Simulation summary

HSE06 gives a Te$_{\mathrm{As}}$ center in zinc-blende InAs in F-43m (charge state +1) a d_Te–In (4 nearest In) of 2.88 angstrom and a longitudinal force constant Φ$_L$(Te–In) for the 4 In atoms nearest to Te of 3.3 eV/Å².